formula  space group  system  theory  surface energy σ [J m⁻²]
(101)-oriented orthorhombic Ho<sub>2</sub>Th surface  Immm  -  r²SCAN  1.04
(100)-oriented orthorhombic BaAu<sub>2</sub>Cd<sub>5</sub> surface  Immm  -  r²SCAN  0.67
(111)-oriented orthorhombic BaLu<sub>2</sub>Te<sub>4</sub> surface  Pnma  -  r²SCAN  0.58
(01-12)-oriented trigonal Si<sub>3</sub>Te<sub>2</sub>S surface  P-3m1  -  r2SCAN+rVV10  0.10
wurtzite BeO  P63mc  (11-20) surface  r²SCAN  1.62
(110)-oriented orthorhombic MnFe<sub>2</sub>B<sub>4</sub> surface  Immm  -  GGA-PBEsol  2.39
Fe3Al2Si3  P-1  (10-2) surface, no spin  r²SCAN  2.10
InAlSb2  P-4m2  (100) surface  r2SCAN+rVV10  0.65
LiNiPO4  Pnma  (010) surface  r2SCAN+U  0.85
(010)-oriented orthorhombic CoInSn surface  Pnma  -  r²SCAN  0.85
CON6  Pnma  (102) surface  r2SCAN+rVV10  0.15
(331)-oriented cubic Ti<sub>2</sub>NbPd surface  Fm-3m  -  r²SCAN  2.19
Lu6Ni2Sn  Immm  (100) surface, no spin  r²SCAN  1.27
(13-1)-oriented monoclinic TiGeSi surface  C2/c  -  r²SCAN  1.57
(11-20)-oriented hexagonal LiBeSb surface  P6<sub>3</sub>mc  -  r²SCAN  0.70
(110)-oriented orthorhombic ordered MgSn<sub>0.5</sub>Ge<sub>0.5</sub>N<sub>2</sub> surface  Pmn2<sub>1</sub>  -  r²SCAN  1.70